First-principles data

trigonal HgAu₂TeS (P3₁); r²SCAN+rVV10; net spin moment 0.00 μB per atom
monoclinic LiBa₂Fe₂N₃ (lithium barium iron nitride) (C2/c); DFT (r2SCAN); E_f -0.65 eV/atom
tetragonal intermetallic Fe₄Co₂NiIr (P4mm); DFT (r2SCAN); net spin moment 2.21 μB per atom
Tm3YO6 (R3); DFT (PBE); mass density 8.09 g/cc; E_hull (compound itself excluded from the hull) 51 meV atom⁻¹
tetragonal intermetallic Hf₂Hg (I4/mmm); DFT (r2SCAN); mass density 14.35 g/cc; E_coh 4.56 eV/atom; density of states at the Fermi level 0.70 per eV per atom
Ca3LaBi3 (R3c); DFT (PBE); net spin moment 0.00 μB per atom
YPaO4 (R-3m); an optimally tuned hybrid with spin-orbit coupling; calculated Eg 5.31 eV
CsBiHf2O6 (Pmc21); DFT (PBEsol); calculated direct gap Eg^dir 3.81 eV